[HSE] monoclinic hafnium(IV) oxide, Ru on the Hf site (RuHf), μ_tot(q = +1) = 3 μB, μ_tot(q = 0) = 2 μB (remark: such values missed their lab check): relaxation energy (charge +1, from the geometry of charge 0) = 0.78 eV, Huang Rhys factor (charge +1, from the geometry of charge 0) = 16, effective phonon energy (charge +1, along the +1/0 configuration coordinate) = 39 meV, relaxation energy (charge 0, from the geometry of charge +1) = 0.83 eV, Huang Rhys factor (charge 0, from the geometry of charge +1) = 17, effective phonon energy (charge 0, along the +1/0 configuration coordinate) = 40 meV
[r²SCAN] β-trisilicon tetranitride (P6_3/m, hexagonal), N vacancy neighboring Ge on the Si site (VN–GeSi), N site with 3 Si ligands, mean bond length 1.74 Å, net spin moment 1 μB when the charge is -2 and 0 μB when it is -3, metastable geometry at charge -3 (remark: such values missed their lab check): relaxation energy (charge -2, from the geometry of charge -3) = 1.04 eV, Huang Rhys factor (charge -2, from the geometry of charge -3) = 26, effective phonon energy (charge -2, along the -2/-3 configuration coordinate) = 34 meV, relaxation energy (charge -3, from the geometry of charge -2) = 0.93 eV, Huang Rhys factor (charge -3, from the geometry of charge -2) = 26, effective phonon energy (charge -3, along the -2/-3 configuration coordinate) = 30 meV
[HSE] 4H-carborundum, Be on the C site (BeC), at the k site of C, total magnetic moment 0 μ_B for q = +4 and 1 μ_B for q = +3 (remark: it has rearranged away from the named sites; an unsure charge correction; such values missed their lab check): relaxation energy (charge +4, from the geometry of charge +3) = 0.57 eV, Huang Rhys factor (charge +4, from the geometry of charge +3) = 12, effective phonon energy (charge +4, along the +4/+3 configuration coordinate) = 42 meV, relaxation energy (charge +3, from the geometry of charge +4) = 0.50 eV, Huang Rhys factor (charge +3, from the geometry of charge +4) = 11, effective phonon energy (charge +3, along the +4/+3 configuration coordinate) = 42 meV
[r²SCAN] gallium mononitride, nitrogen–gallium divacancy (VN–VGa), μ_tot(q = +3) = 1 μB, μ_tot(q = +2) = 2 μB (remark: the spin is unsure; may be a broken-symmetry spin state; one charge would lose its carrier to a band; such values missed their lab check): relaxation energy (charge +3, from the geometry of charge +2) = 0.34 eV, Huang Rhys factor (charge +3, from the geometry of charge +2) = 8.2, effective phonon energy (charge +3, along the +3/+2 configuration coordinate) = 30 meV, relaxation energy (charge +2, from the geometry of charge +3) = 0.34 eV, Huang Rhys factor (charge +2, from the geometry of charge +3) = 8.4, effective phonon energy (charge +2, along the +3/+2 configuration coordinate) = 29 meV
[DD-r2SCAN] HfSiO4 (I41/amd), vacancy of Hf, net spin 1 μB at charge +1 and 0 μB at charge 0 (remark: such values missed their lab check): relaxation energy (charge +1, from the geometry of charge 0) = 1.48 eV, Huang Rhys factor (charge +1, from the geometry of charge 0) = 36, effective phonon energy (charge +1, along the +1/0 configuration coordinate) = 36 meV, relaxation energy (charge 0, from the geometry of charge +1) = 1.63 eV, Huang Rhys factor (charge 0, from the geometry of charge +1) = 34, effective phonon energy (charge 0, along the +1/0 configuration coordinate) = 44 meV
[HSE] α-quartz silicon(IV) oxide, C on the O site (CO), total magnetization (μB): 1 for q = +1, 2 for q = 0, metastable minimum for q = 0 (remark: one charge is never the lowest (negative U); such values missed their lab check): relaxation energy (charge +1, from the geometry of charge 0) = 2.41 eV
[r²SCAN] InGaZnO4 (P2/m), Se on O's site, with its cations ordered, on the O site with 1 Ga + 3 In neighbours at a mean 2.15 Å, net spin 0 μB at charge +4 and 1 μB at charge +3 (remark: it has rearranged away from the named sites; one charge is never the lowest (negative U); an unsure charge correction; from an extrapolated curve; such values missed their lab check): relaxation energy (charge +4, from the geometry of charge +3) = 2.06 eV, Huang Rhys factor (charge +4, from the geometry of charge +3) = 62, relaxation energy (charge +3, from the geometry of charge +4) = 1.44 eV, Huang Rhys factor (charge +3, from the geometry of charge +4) = 78
[HISS] baddeleyite (zirconium(IV) oxide), Os on the Zr site (OsZr), total magnetization (μB): 1 for q = -3, 0 for q = -4, metastable minimum for q = -3 (remark: one charge is never the lowest (negative U); such values missed their lab check): relaxation energy (charge -3, from the geometry of charge -4) = 0.99 eV, Huang Rhys factor (charge -3, from the geometry of charge -4) = 23, effective phonon energy (charge -3, along the -3/-4 configuration coordinate) = 36 meV, relaxation energy (charge -4, from the geometry of charge -3) = 0.98 eV, Huang Rhys factor (charge -4, from the geometry of charge -3) = 22, effective phonon energy (charge -4, along the -3/-4 configuration coordinate) = 38 meV
[HSE] diamond cubic Si (Fd-3m), interstitial Zr, net spin 2 μB at charge +2 and 3 μB at charge +1 (remark: the spin is unsure; such values missed their lab check): relaxation energy (charge +2, from the geometry of charge +1) = 0.08 eV, Huang Rhys factor (charge +2, from the geometry of charge +1) = 2.8, effective phonon energy (charge +2, along the +2/+1 configuration coordinate) = 27 meV, relaxation energy (charge +1, from the geometry of charge +2) = 0.07 eV, Huang Rhys factor (charge +1, from the geometry of charge +2) = 2.7, effective phonon energy (charge +1, along the +2/+1 configuration coordinate) = 28 meV
[r²SCAN] sapphire (aluminum(III) oxide), Br on the O site (BrO), μ_tot(q = +1) = 0 μB, μ_tot(q = 0) = 1 μB (remark: one charge is never the lowest (negative U); one charge would lose its carrier to a band; such values missed their lab check): relaxation energy (charge +1, from the geometry of charge 0) = 3.11 eV
[r²SCAN] zinc monoxide, Pd on the Zn site (PdZn), μ_tot(q = 0) = 2 μB, μ_tot(q = -1) = 1 μB (remark: one charge would lose its carrier to a band; such values missed their lab check): relaxation energy (charge 0, from the geometry of charge -1) = 0.94 eV, Huang Rhys factor (charge 0, from the geometry of charge -1) = 39, effective phonon energy (charge 0, along the 0/-1 configuration coordinate) = 21 meV, effective phonon energy (charge -1, along the 0/-1 configuration coordinate) = 16 meV, emission width at 0 K (hole capture at charge -1) = 0.36 eV
[HISS] aluminium nitride, Hg on the Al site (HgAl), μ_tot(q = +1) = 2 μB, μ_tot(q = 0) = 1 μB (remark: such values missed their lab check): relaxation energy (charge +1, from the geometry of charge 0) = 0.61 eV, Huang Rhys factor (charge +1, from the geometry of charge 0) = 21, effective phonon energy (charge +1, along the +1/0 configuration coordinate) = 22 meV, relaxation energy (charge 0, from the geometry of charge +1) = 0.73 eV, Huang Rhys factor (charge 0, from the geometry of charge +1) = 22, effective phonon energy (charge 0, along the +1/0 configuration coordinate) = 26 meV
[HISS] disilicon dinitride oxide (Cmc2_1, orthorhombic), interstitial H atom (H_{i}), μ_tot(q = +1) = 0 μB, μ_tot(q = 0) = 1 μB (remark: a lower electronic state was found; one charge is never the lowest (negative U); from an extrapolated curve; such values missed their lab check): relaxation energy (charge 0, from the geometry of charge +1) = 3.44 eV
[DD-r2SCAN] zinc-blende SiGe (F-43m), interstitial B, an ordered alloy, net spin 1 μB at charge 0 and 0 μB at charge -1, in a metastable form at charge -1 (remark: one charge is never the lowest (negative U); a lower electronic state was found; such values missed their lab check): relaxation energy (charge 0, from the geometry of charge -1) = 0.26 eV, Huang Rhys factor (charge 0, from the geometry of charge -1) = 24, effective phonon energy (charge 0, along the 0/-1 configuration coordinate) = 11 meV, relaxation energy (charge -1, from the geometry of charge 0) = 0.27 eV, Huang Rhys factor (charge -1, from the geometry of charge 0) = 18, effective phonon energy (charge -1, along the 0/-1 configuration coordinate) = 15 meV
[HSE] diamond (carbon), Os on a lattice site (OsC), μ_tot(q = 0) = 0 μB, μ_tot(q = -1) = 1 μB (remark: such values missed their lab check): relaxation energy (charge 0, from the geometry of charge -1) = 0.34 eV, Huang Rhys factor (charge 0, from the geometry of charge -1) = 12, effective phonon energy (charge 0, along the 0/-1 configuration coordinate) = 28 meV, relaxation energy (charge -1, from the geometry of charge 0) = 0.24 eV, Huang Rhys factor (charge -1, from the geometry of charge 0) = 10, effective phonon energy (charge -1, along the 0/-1 configuration coordinate) = 23 meV
[DD-r2SCAN] ordered Hf0.5Zr0.5O2 (Pc, monoclinic), W on the Hf site (WHf), μ_tot(q = -1) = 3 μB, μ_tot(q = -2) = 2 μB (remark: one charge is never the lowest (negative U); such values missed their lab check): relaxation energy (charge -1, from the geometry of charge -2) = 1.26 eV, Huang Rhys factor (charge -1, from the geometry of charge -2) = 44, effective phonon energy (charge -1, along the -1/-2 configuration coordinate) = 24 meV, effective phonon energy (charge -2, along the -1/-2 configuration coordinate) = 25 meV